First-principles data

Sr3Al(BO3)3 (space group R-3) by r²SCAN → density 4.25 g cm⁻³, energy above the convex hull of competing phases -9 meV atom⁻¹, cohesion energy 6.40 eV per atom
Cs2Ba4Ag2Au21 (space group C2/m) by r²SCAN+rVV10 → density 12.39 g cm⁻³, energy above the convex hull of competing phases 49 meV atom⁻¹, cohesion energy 3.72 eV per atom, N(EF) 0.43 per eV per atom
SrAgVO4 (space group P2_1/c) by r²SCAN → density 5.15 g cm⁻³, energy above the convex hull of competing phases 6 meV atom⁻¹, cohesion energy 5.37 eV per atom
SiSF2 (space group Amm2) by r²SCAN+rVV10 → density 2.33 g cm⁻³, energy above the convex hull of competing phases 34 meV atom⁻¹, cohesion energy 4.79 eV per atom
Sr29La2O32 (space group C2/m) by r²SCAN → density 5.03 g cm⁻³, energy above the convex hull of competing phases 20 meV atom⁻¹, cohesion energy 5.41 eV per atom
LaSb3O6(PO4)2 (space group R-3m) by r²SCAN+rVV10 → density 4.60 g cm⁻³, energy above the convex hull of competing phases 4 meV atom⁻¹, cohesion energy 5.20 eV per atom
Zn2ScAlO5 (space group P6_3/mmc) by r²SCAN → density 4.73 g cm⁻³, energy above the convex hull of competing phases 45 meV atom⁻¹, cohesion energy 5.45 eV per atom
Ba5Ti3O10(O2) (space group Cm) by r²SCAN+rVV10 → density 5.88 g cm⁻³, cohesion energy 6.22 eV per atom
HfTeCl3 (space group P2/c) by r²SCAN → density 4.37 g cm⁻³, energy above the convex hull of competing phases 79 meV atom⁻¹, cohesion energy 4.16 eV per atom
Th2SiO6 (space group C2/c) by r²SCAN → density 8.47 g cm⁻³, energy above the convex hull of competing phases 77 meV atom⁻¹, cohesion energy 7.47 eV per atom
Ti12Ta6B36H (space group Cm), spin-unpolarized by r²SCAN → density 7.20 g cm⁻³, cohesion energy 6.94 eV per atom, N(EF) 0.231 per eV per atom
vanadyl arsenate (space group P4/n) by r²SCAN+D4 → density 4.10 g cm⁻³, energy above the convex hull of competing phases 9 meV atom⁻¹